Computed values

Compound, Symmetry, System, measured, Method, Remark, me* [m_0]
ZnS, P63mc, +0.8% biaxial strain in the (0001) plane, unstrained ZnS (phase not stated): electron mass = 0.28 m_e (at Γ), r2SCAN, -, 0.19
InAlSb2, "P-4m2, No. 115", +2% biaxial strain in the (110) plane, -, revTPSS, -, 0.04
InGaScAlO6, "Cm, No. 8", -, -, r2SCAN, -, 0.36
TaNbSe5, "Pmn2_1, No. 31", -, -, PBE, -, 0.73
W2Mo2S7Se, "Cm, No. 8", -, -, PBE+D3(BJ), doubtful, 0.54
HfZrO4, Pc, -, -, PBEsol, -, 1.89
PbSi2N4, "I-42d, No. 122", -, -, LDA, -, 0.32
ZrTiSn2S8, -, isolated sheet, -, PBEsol, -, 0.97
Si2CN4, "Aea2, No. 41", "+3.6% biaxial strain in the (001) plane, other dimensions held", -, PBE+D3(BJ), -, 1.06
LiLaSb2O7, "I-4m2, No. 119", -, -, SCAN, -, 0.31
cubic LaAlO3, Pm-3m, -3% uniaxial strain along [110], -, PBE, -, 0.54
LiReO4, "Fd-3m, No. 227", -, -, RPBE, doubtful, 4.14